Formula; Space group; System; Theory; Remark; Result
an O vacancy near the interface of amorphous Al2O3 on monolayer MoS2; -; 3.7 Å into the amorphous Al2O3 from interface 1, at a site bonded to 3 Al; TASK; "one site in one model; shallow levels aren't counted; includes a wider rearrangement of the stack; the defect moves or rebonds away from this site; a lower structure may be missing"; charge state of lowest formation energy for EF from Ev to Ec of monolayer MoS2 2 e
low-k organosilicate glass (SiCOH) with a 1:1 CH3:Si ratio (Si22C22O33H66 supercell); -; reaction Si-O + H2S → Si-SH + H-O of one molecule with one Si-O bond, at one 1.65 Å bond picked for a low product, with the attacked Si bonded to 3 O and 1 C, and the leaving O to 2 Si at an angle of 128° to the bond, in the product; r2SCAN+rVV10; the glass is a bond-switching model; "interatomic distance from the attacked Si center to the leaving-group O 3.80 Å; distance from the molecule-derived S to the attacked Si site 2.15 Å; distance d(S–H) between the molecule's S and the H being transferred 2.42 Å; O(leaving)–H(transferred) distance 0.97 Å"
non-crystalline In–Ga–Zn oxide with [In]:[Ga]:[Zn] = 10:1:1; -; O atom (bonded to 4 In at 2.13 to 2.35 Å), pristine structure from quench run 5; r2SCAN with semicore states; "such values missed their lab check; a learned potential made the glass; the sign means little, as η is near 1"; ¹⁷O QCC (C_Q) -3.09 MHz
an As vacancy near the interface of Al2O3 on As-terminated GaAs(001); -; 6.5 Å into the GaAs from interface 1, the upper As-terminated (001) face of GaAs against Al2O3, at a site bonded to 4 Ga; hybrid DFT (HSE06); one site in one model; "total spin magnetization in charge state +3 0.00 μB; shortest Ga-Ga distance across the vacancy in charge state +3 4.82 Å"
amorphous InGa3Zn2O8 with an amorphous HfO2 overlayer; -; "C on O's site with added H (charge +7; 2.9 Å into the amorphous InGa3Zn2O8 from the interface; nearest its centre are O at 0.9 Å, C at 1.5 Å and H at 1.5 Å) in a stack"; PBEsol on HSE06 geometries; "atoms' shifts narrowly missed their lab check; one small model of the interface; includes a wider rearrangement of the stack; an unsure alignment; atoms move off their sites"; "change in initial-state O 1s binding energy caused by the defect at one atom 0.9 Å from its centre 1.28 eV; change in initial-state O 1s binding energy caused by the defect at one atom 1.8 Å from its centre 1.52 eV; change in initial-state O 1s binding energy caused by the defect at one atom 1.9 Å from its centre 3.26 eV; change in initial-state Ga 2p binding energy caused by the defect at one atom 2.0 Å from its centre 1.33 eV; change in initial-state O 1s binding energy caused by the defect at one atom 2.6 Å from its centre 2.44 eV; change in initial-state Ga 2p binding energy caused by the defect at one atom 2.7 Å from its centre 0.85 eV"
hydroxylated (0001) face of wurtzite-phase ZnO with bridging OH at an areal density of 5.6 nm⁻²; -; band of the Zn-O stretch of O bonded to Mo and Zn (2 modes per cell) at the reacting site after the step O-H* + MoO2Cl2 → O-MoO2Cl* + HCl, 1.1 nm² supercell; r2SCAN+rVV10; "such values missed their lab check in r2SCAN+rVV10; the slab has an unscreened polarization field; the product may have lower forms"; "harmonic wavenumber of the lowest mode in the band 419 cm-1; max. harmonic freq. in the band 432 cm-1; harmonic vibrational frequency for an electric field normal to the surface 430 cm-1; IR frequency in the harmonic approximation, with the E-field along the surface 421 cm-1"
CH3CH(CH3)NCCH3* dissociating to CH3CH(CH3)NCCH2* + H* on Al/Cu-terminated η2-CuAl(001) (b < c < a); -; -; rev-vdW-DF2; not checked against measurements; ΔE of reaction with adsorbates at infinite separation 0.15 eV
bare (100)-oriented copper surface; -; ordered monolayer of the alkyne C8H6 (R-C≡CH → RCC* + ½ H2, R = phenyl), grafting density 5.26 molecules/nm², 2 per simulation cell; rev-vdW-DF2; "this kind of calculation missed its lab check; such tilts were far too large"; average tail tilt angle from the surface normal 15 °
non-crystalline In–Ga–Zn oxide with [In]:[Ga]:[Zn] = 1:4:1; -; 48 Ga atoms, pristine structure from quench run 5; DFT (r2SCAN); "not checked against measurements; a learned potential made the glass"; "initial-state contribution to the gallium 1s binding-energy shift, averaged over the 30 atoms bonded to 4 O and referenced to the average of all gallium atoms 0.07 eV; initial-state contribution to the gallium 1s binding-energy shift, averaged over the 17 atoms bonded to 5 O and referenced to the average of all gallium atoms -0.12 eV"
InGaAs2; -; As recoil, CuAu-ordered zinc-blende lattice, recoiling atom coordinated by 2 Ga and 2 In, 144-atom supercell at 0 K, launched along [0.53 -1 -0.79] (57° from the nearest bonded neighbour), 1.5 Å impact parameter on the In atom 4.7 Å ahead, one trajectory, recoil energy 11.9 eV; r2SCAN molecular dynamics; -; "potential energy relative to the perfect crystal at 62.29 fs 7.36 eV; potential energy relative to the perfect crystal at 92.08 fs 8.47 eV; potential energy relative to the perfect crystal at 135.87 fs 9.35 eV; potential energy relative to the perfect crystal at 203.37 fs 8.81 eV; potential energy relative to the perfect crystal at 300.87 fs 9.35 eV; potential energy relative to the perfect crystal at 450.87 fs 8.62 eV"
perovskite SrTiO3 with 4 Nd for Sr and 4 Al for Ti in 8 formula units; -; one quasi-random cell, stress-free, space group Cc, pseudocubic axes a ≤ b ≤ c; DFT (LDA); not checked against measurements; "a 3.767 Å; unit-cell edge length b 3.795 Å; lattice parameter c 3.795 Å; volume per formula unit 54.25 Å^3; average bond angle at the anions bridging octahedra 165.2 °; max. cell-angle deviation from 90° 0.4 °"
non-crystalline In–Ga–Zn oxide with [In]:[Ga]:[Zn] = 5:1:3; -; "O atom (bonded to 2 In and 2 Zn; to 3 In and 2 Zn without the defect; 3.25 Å from the defect) at interstitial H (charge +1; as a hydroxyl; nearest metals Ga at 2.3 Å, In at 2.5 Å, Ga at 2.8 Å, In at 2.9 Å and Zn at 3.0 Å)"; DFT (r2SCAN); "such values missed their lab check; a learned potential made the glass; includes a lasting rearrangement of the glass; the sign means little, as η is near 1"; "¹⁷O QCC (C_Q) -1.83 MHz; electric field gradient asymmetry parameter 0.92"
Se vacancy decorated with H near the amorphous Al2O3/monolayer WSe2 interface; -; 1.6 Å from interface 1 in monolayer WSe2; HSE06+D3(BJ); "one site in one model; includes a wider rearrangement of the stack; the passivant doesn't stay bonded at the defect; the defect moves or rebonds away from this site; its depth differs with its charge; not checked against measurements"; "binding energy (positive if bound) relative to interstitial H 0.4 Å into the amorphous Al2O3 (Fermi level at the VBM of monolayer WSe2) 0.10 eV; binding energy (positive if bound) relative to interstitial H 0.4 Å into the amorphous Al2O3 (Fermi level at mid-gap of monolayer WSe2) 0.10 eV"
Mn substituting for Al at the Σ9 (221)[1-10] symmetric tilt grain boundary in CsCl-type NiAl; -; 4.06 solute atoms per nm²; DFT (r2SCAN); a lower structure may exist; "shortest Mn-Ni contact 2.46 Å; shortest Mn-Al contact 2.64 Å; Bader charge of the Mn solute 0.53 e; normal expansion relative to the clean grain boundary -0.07 Å; magnetic moment of the Mn solute 3.62 μB"
ZnO (P63mc) with V on 2.78% of the Zn sites (1.2×10²¹ cm⁻³); -; periodic array of neutral dopants, at the undoped r2SCAN lattice, no spin-orbit coupling; HSE06 on r2SCAN geometries; "not checked against measurements; unreliable, as the coarse k-mesh may polarize the carriers falsely"; "spin magnetic moment per dopant atom 2.44 μB; local magnetic moment of V 1.86 μB; magnetization on the sites adjacent to V 0.02 μB"
gaseous Ta(NtBu)(NH2); -; name: amido(tert-butylimido)tantalum; CCSD(T)//ωB97X-D3(BJ); "not checked against measurements; spin-contaminated"; "ionization energy without geometry relaxation 6.49 eV; adiabatic ionization energy (AIE) 6.43 eV; VEA 0.49 eV; AEA 0.76 eV"
ferroelectric orthorhombic HfO2; -; defect pair of a Sr-for-Hf substitution and a N-for-O substitution, charge 0, spin 1/2, on the O site with 3 Hf at a mean 2.10 Å, about C1 symmetry, nucleus: N with 1 O at 1.38 Å, 2 Hf at 2.16 to 2.17 Å and 1 Sr at 2.71 Å, part of the defect and with the most spin; r2SCAN on HSE06 geometries; the electron may be partly the host's own; "¹⁴N quadrupole coupling constant e²qQ/h -6.68 MHz; Voronoi spin population of the atom 0.731 electrons"
InGaZnO4; P2/m, monoclinic; defect pair of a N-for-O substitution and a Li-for-Zn substitution, ordered-cation cell, O site, neighbours 2 Ga + 2 Zn, d_avg = 2.03 Å, M = 1 μB (q = +3), M = 2 μB (q = +2), metastable at q = +3; DD-r2SCAN; "it has rearranged away from the named sites; one charge is never the lowest (negative U); such barriers missed their lab check, and real ones can be far lower"; height of the crossing point above the initial-state minimum in the configuration coordinate diagram, hole capture at q = +2 0.23 eV
free-standing rutile (P42/mnm) SnO2(001) slab with 10 cation layers; -; after adsorption of 1 HF per 23 Å² on each of the two surfaces; r2SCAN+rVV10; not checked against measurements; "in-plane surface stress τ in the direction of the 4.75 Å cell vector (positive in tension) -0.21 N/m; surface stress τ transverse to the 4.75 Å unit-cell edge (τ > 0 tensile) -0.06 N/m; magnitude of the surface stress fxy (x along the 4.75 Å cell edge) 0.02 N/m"
the gas-phase protolysis WO2ClF + HF → WO2F2 + HCl; -; -; PW6B95-D3(BJ)//ωB97X-D3(BJ); the same calculation in ωB97M-V missed its lab check on activation energies; activation enthalpy at 298 K relative to the separated reactants on the singlet surface 32.2 kJ/mol
wet-etch step in which aqueous HF2⁻ breaks the Ge-Si bond of the SiGe cluster model GeH2(SiH3)-SiH3; -; adduct-free direct pathway, 1 M etchant, 4 added explicit waters; B3LYP-D4/C-PCM; "this method missed its lab check; ωB97M-V's barriers for Ge and SiGe are far above those from measured etch rates"; Gibbs free energy at 25 °C of the upper point relative to the lower point (points taken from the ωB97M-V barrier) 165.7 kJ/mol
amorphous oxide of In and Zn in the atomic ratio 1:2; -; "O atom (bonded to 2 In and 2 Zn; 3.26 Å from the defect) at an O vacancy (charge 0; the missing O was bonded to 2 In and 2 Zn; nearest metals Zn at 2.1 Å, Zn at 2.2 Å, In at 2.3 Å, In at 2.6 Å and Zn at 3.3 Å)"; DFT (r2SCAN); "such values missed their lab check; a learned potential made the glass"; "¹⁷O QCC (C_Q) 1.05 MHz; electric field gradient asymmetry parameter 0.18"
amorphous In-Ga oxide (In:Ga = 1:2); -; "Ga atom (bonded to 5 O; 2.66 Å from the defect) at interstitial H (charge +1; as a hydroxyl; nearest metals Ga at 2.3 Å, Ga at 2.7 Å, In at 2.7 Å, Ga at 2.8 Å and Ga at 2.9 Å)"; DFT (r2SCAN); "such values missed their lab check; a learned potential made the glass; includes a lasting rearrangement of the glass"; "⁷¹Ga QCC (C_Q) 25.8 MHz; electric field gradient asymmetry parameter 0.39"
WC; P-6m2; WC-type structure, in shear on (10-11) along [-12-10], other stresses relaxed; RPBE; -; "true stress in shear at 19.5% strain 34.5 GPa; true stress in shear at 21% strain 34.3 GPa; true stress in shear at 21.9% strain 33.6 GPa; true stress in shear at 22.8% strain 32.8 GPa; true stress in shear at 24.5% strain 30.4 GPa"